HSE06 hybrid DFT gives the (010) surface of Fe4ZnGa (C2/m) (4.0 Å film) a net magnetic moment μ of 2.0 μB per atom. HSE12 predicts that Co4Ga3Ge (cobalt gallium germanide) (P4/mmm) has a net magnetic moment μ of 0.5 μB per atom. DFT (PBEsol) predicts that the (001) surface of AgFeO2 (C2/c) (9.9 Å film) has a net magnetic moment μ of 0.5 μB per atom. DFT (PBEsol) predicts that the Mo-Mn-Al compound MoMn2Al (P4/mmm) has a net magnetic moment μ of 0.2 μB per atom. EV93 predicts that FeCuSb2O6 (R3) (remark: doubtful: a reported test of magnetic order or of stability may not show what is said of it) has a net magnetic moment μ of 0.5 μB per atom. DFT (PBEsol) predicts that CoNi2B (P1) has a net magnetic moment μ of 0.3 μB per atom. BEEF-vdW predicts that a (10-10) film of Mg2Eu (about 11 Å thick) has a net magnetic moment μ of 2.5 μB per atom. DFT-LDA predicts that the (11-20) surface of MgVN2 (R-3m) (7.2 Å film) has a net magnetic moment μ of 0.0 μB per atom.